First-principles data

PdNiGe (P4/nmm); DFT (LDA) (remark: doubtful: it includes the strain energy of another functional's geometry); formation energy: -0.5 eV per atom